{"formula": "Si(100)-(2×1) passivated with one H per dimer atom (two per dimer)", "case": "etch step (*Ge)2(*GeH)SiH + HCl(g) → (*Ge)2SiHCl + *GeH2 (HCl breaking the Si-Ge dimer bond; Ge in place of three of the site's Si neighbours), 1.18 nm^2 surface supercell", "xc": "transition-state theory on ωB97M-V//r2SCAN+rVV10 with a CCSD(T) cluster correction", "remark": "r2SCAN+rVV10 missed its lab check on barriers", "log10 of the rate of crossing the barrier in s⁻¹ (from the gas at 1 Torr, per free site, 25 °C)": -21.5, "log10 of the rate of crossing the barrier in s⁻¹ (from the gas at 1 Torr, per free site, 250 °C)": -10.9, "log10 of the rate of crossing the barrier in s⁻¹ (from the gas at 1 Torr, per free site, 600 °C)": -5.2, "log10 of the rate constant of crossing the barrier in s⁻¹ (from the adsorbed state, 25 °C)": -15.6}
{"formula": "4H-SiC(0001), with one H on each top Si atom", "case": "reaction Si-H* + Si2Cl6 → Si-Si(SiCl3)Cl2* + HCl (ligand exchange on a hydrogen-ended surface; SiCl3 = trichlorosilyl), slab area 0.98 nm² per cell", "xc": "transition-state theory on r2SCAN+rVV10", "remark": "not checked against measurements; on the hexagonally stacked one of this polytype's two terraces", "log10 of the rate of crossing the barrier in s⁻¹ (from the gas at 1 Torr, per free site, 100 °C)": -41.7, "log10 of the rate of crossing the barrier in s⁻¹ (from the gas at 1 Torr, per free site, 200 °C)": -32.7, "log10 of the rate of crossing the barrier in s⁻¹ (from the gas at 1 Torr, per free site, 300 °C)": -26.8, "log10 of the rate of crossing the barrier in s⁻¹ (from the gas at 1 Torr, per free site, 400 °C)": -22.6, "log10 of the rate constant of crossing the barrier in s⁻¹ (from the adsorbed state, 100 °C)": -33.7, "log10 of the rate constant of crossing the barrier in s⁻¹ (from the adsorbed state, 200 °C)": -23.9}
{"formula": "Si(110) with H termination away from the reaction site", "case": "reaction Si2H6(g) → SiH3* + SiH3* (dissociative adsorption; SiH3 goes to the Ge atom and SiH3 to the Si atom) at two bonded surface atoms (bare Si and bare Ge), periodic surface cell, 1.25 nm²", "xc": "transition-state theory on rev-vdW-DF2//r2SCAN+rVV10", "remark": "r2SCAN+rVV10 missed its lab check on barriers", "log10 of the rate of crossing the barrier in s⁻¹ (from the gas at 1 Torr, per free site, 400 °C)": -0.2, "log10 of the rate of crossing the barrier in s⁻¹ (from the gas at 1 Torr, per free site, 600 °C)": 0.2, "log10 of the rate of crossing the barrier in s⁻¹ (from the gas at 1 Torr, per free site, 800 °C)": 0.5, "log10 of the rate of crossing the barrier in s⁻¹ (from the gas at 1 Torr, per free site, 1000 °C)": 0.7, "log10 of the rate constant of crossing the barrier in s⁻¹ (from the adsorbed state, 400 °C)": 7.9, "log10 of the rate constant of crossing the barrier in s⁻¹ (from the adsorbed state, 600 °C)": 8.8}
{"formula": "(101)-oriented α-cristobalite SiO2 with 4.9 single surface silanol groups per square nanometer", "case": "etch step (*O)2SnF2 + HF(g) → (*O)SnF3···*OH (HF adding across the Sn-O back bond; once the site has reacted with 1 HF; Sn in place of the reacting Si atom; the site also has a dative bond to *OH), supercell cross-section 1.63 nm²", "xc": "transition-state theory on HSE06-D3(BJ)//r2SCAN+rVV10", "remark": "r2SCAN+rVV10 missed its lab check on barriers", "log10 of the rate of crossing the barrier in s⁻¹ (from the gas at 1 Torr, per free site, 250 °C)": 4.6, "log10 of the rate of crossing the barrier in s⁻¹ (from the gas at 1 Torr, per free site, 600 °C)": 3.7, "log10 of the rate constant of crossing the barrier in s⁻¹ (from the adsorbed state, 25 °C)": 8.7, "log10 of the rate constant of crossing the barrier in s⁻¹ (from the adsorbed state, 250 °C)": 10.4, "log10 of the rate constant of crossing the barrier in s⁻¹ (from the adsorbed state, 600 °C)": 11.3}
{"formula": "β-Si3N4(0001) with 6.0 NH2 and 6.0 NH per nm²", "case": "reaction N-SiH(NMe2)2* + NH3 → N-SiH(NH2)(NMe2)* + HNMe2 (co-reactant's ligand exchange; following N-H* + SiH(NMe2)3 → N-SiH(NMe2)2* + HNMe2; the grafted Si is bonded to one NH of the surface), 1.50 nm² cell", "xc": "transition-state theory on rev-vdW-DF2//r2SCAN+rVV10", "remark": "r2SCAN+rVV10 missed its lab check on barriers", "log10 of the rate of crossing the barrier in s⁻¹ (from the gas at 1 Torr, per free site, 100 °C)": -15.3, "log10 of the rate of crossing the barrier in s⁻¹ (from the gas at 1 Torr, per free site, 200 °C)": -11.8, "log10 of the rate of crossing the barrier in s⁻¹ (from the gas at 1 Torr, per free site, 300 °C)": -9.5, "log10 of the rate of crossing the barrier in s⁻¹ (from the gas at 1 Torr, per free site, 400 °C)": -7.8, "log10 of the rate constant of crossing the barrier in s⁻¹ (from the adsorbed state, 100 °C)": -9.3, "log10 of the rate constant of crossing the barrier in s⁻¹ (from the adsorbed state, 200 °C)": -5.0}
{"formula": "OH-terminated amorphous InGaZnO4 (6.9 OH nm⁻²)", "case": "reaction O-GaCl2* + H2O → O-GaCl(OH)* + HCl (co-reactant's ligand exchange; following O-H* + GaCl3 → O-GaCl2* + HCl; the grafted Ga is bonded to one O and one OH of the surface), slab area 1.16 nm² per cell", "xc": "transition-state theory on RPBE//r2SCAN+rVV10", "remark": "r2SCAN+rVV10 missed its lab check on barriers; one patch of a glass that a learned potential made; the barrier may be largely the molecule's release from another site; the products lie above the transition state", "log10 of the rate of crossing the barrier in s⁻¹ (from the gas at 1 Torr, per free site, 100 °C)": -6.8, "log10 of the rate of crossing the barrier in s⁻¹ (from the gas at 1 Torr, per free site, 200 °C)": -4.9, "log10 of the rate of crossing the barrier in s⁻¹ (from the gas at 1 Torr, per free site, 300 °C)": -3.7, "log10 of the rate of crossing the barrier in s⁻¹ (from the gas at 1 Torr, per free site, 400 °C)": -2.7, "log10 of the rate constant of crossing the barrier in s⁻¹ (from the adsorbed state, 100 °C)": 2.3}
{"formula": "rutile SnO2(110), hydroxylated with 4.7 terminal OH/nm² and 4.7 bridging OH/nm²", "case": "reaction OH* + CF3COOH → O2CCF3* + H2O (surface group's replacement), periodic surface cell, 1.29 nm²", "xc": "transition-state theory on HSE06-D3(BJ)//r2SCAN+rVV10", "remark": "not checked against measurements; sensitive to the slab's thickness", "log10 of the rate of crossing the barrier in s⁻¹ (from the gas at 1 Torr, per free site, 100 °C)": -2.9, "log10 of the rate of crossing the barrier in s⁻¹ (from the gas at 1 Torr, per free site, 200 °C)": -2.4, "log10 of the rate of crossing the barrier in s⁻¹ (from the gas at 1 Torr, per free site, 300 °C)": -2.0, "log10 of the rate of crossing the barrier in s⁻¹ (from the gas at 1 Torr, per free site, 400 °C)": -1.8, "log10 of the rate constant of crossing the barrier in s⁻¹ (from the adsorbed state, 100 °C)": -1.1, "log10 of the rate constant of crossing the barrier in s⁻¹ (from the adsorbed state, 200 °C)": 1.6}
{"formula": "clean (10-10)-oriented GaN with a lone scandium atom in the closest of the like top-layer sites not bonded to the reaction site", "case": "reaction NH3(g) → NH2* + H* (dissociative adsorption; NH2 goes to the Ga atom and H to the N atom) at two bonded surface atoms (bare Ga and bare N), periodic surface cell, 1.32 nm²", "xc": "transition-state theory on RPBE//r2SCAN+rVV10", "remark": "r2SCAN+rVV10 missed its lab check on barriers", "log10 of the rate of crossing the barrier in s⁻¹ (from the gas at 1 Torr, per free site, 1100 °C)": 3.1}
{"formula": "bare AlN(10-10) slab", "case": "etch step CH3Cl(g) → CH3 (on 1 Al and 1 N) + Cl (on 1 Al) (CH3Cl breaking its C-Cl bond), supercell cross-section 0.93 nm²", "xc": "transition-state theory on RPBE//r2SCAN+rVV10", "remark": "not checked against measurements", "log10 of the rate of crossing the barrier in s⁻¹ (from the gas at 1 Torr, per free site, 250 °C)": -7.2, "log10 of the rate of crossing the barrier in s⁻¹ (from the gas at 1 Torr, per free site, 600 °C)": -3.2, "log10 of the rate constant of crossing the barrier in s⁻¹ (from the adsorbed state, 25 °C)": -9.7, "log10 of the rate constant of crossing the barrier in s⁻¹ (from the adsorbed state, 250 °C)": -0.2, "log10 of the rate constant of crossing the barrier in s⁻¹ (from the adsorbed state, 600 °C)": 4.9}
{"formula": "Ge(100)-(2×1), with one H on each dimer atom", "case": "etch step (*Ge)2(*GeH)GeH + H2(g) → (*Ge)(*GeH)GeH2 + *GeH (H2 breaking the Ge-Ge back bond), 1.28 nm² cell", "xc": "transition-state theory on r2SCAN+rVV10", "remark": "this method missed its lab check on barriers", "log10 of the rate of crossing the barrier in s⁻¹ (from the gas at 1 Torr, per free site, 25 °C)": -37.7, "log10 of the rate of crossing the barrier in s⁻¹ (from the gas at 1 Torr, per free site, 250 °C)": -19.2, "log10 of the rate of crossing the barrier in s⁻¹ (from the gas at 1 Torr, per free site, 600 °C)": -9.3}
{"formula": "(110) face of rutile TiO2 without adsorbates", "case": "etch step COF2(g) → COF (on 1 O) + F (on 1 Ti) (COF2 breaking its C-F bond), 1.15 nm^2 surface supercell", "xc": "transition-state theory on r2SCAN+rVV10", "remark": "not checked against measurements; sensitive to the slab's thickness", "log10 of the rate of crossing the barrier in s⁻¹ (from the gas at 1 Torr, per free site, 250 °C)": 0.7, "log10 of the rate of crossing the barrier in s⁻¹ (from the gas at 1 Torr, per free site, 600 °C)": 1.0, "log10 of the rate constant of crossing the barrier in s⁻¹ (from the adsorbed state, 25 °C)": 0.2, "log10 of the rate constant of crossing the barrier in s⁻¹ (from the adsorbed state, 250 °C)": 5.3, "log10 of the rate constant of crossing the barrier in s⁻¹ (from the adsorbed state, 600 °C)": 8.0}
{"formula": "bare monoclinic HfO2(-111)", "case": "ligand transfer O* + CF4 → O-CF3* + F*, which hands F to a top Hf atom (originally bonded to 6 O), 1.31 nm² cell", "xc": "transition-state theory on ωB97M-V//r2SCAN+rVV10", "remark": "not checked against measurements", "log10 of the rate of crossing the barrier in s⁻¹ (from the gas at 1 Torr, per free site, 150 °C)": -20.3, "log10 of the rate of crossing the barrier in s⁻¹ (from the gas at 1 Torr, per free site, 250 °C)": -16.0, "log10 of the rate of crossing the barrier in s⁻¹ (from the gas at 1 Torr, per free site, 350 °C)": -13.0, "log10 of the rate constant of crossing the barrier in s⁻¹ (from the adsorbed state, 150 °C)": -14.3, "log10 of the rate constant of crossing the barrier in s⁻¹ (from the adsorbed state, 250 °C)": -9.2, "log10 of the rate constant of crossing the barrier in s⁻¹ (from the adsorbed state, 350 °C)": -5.8}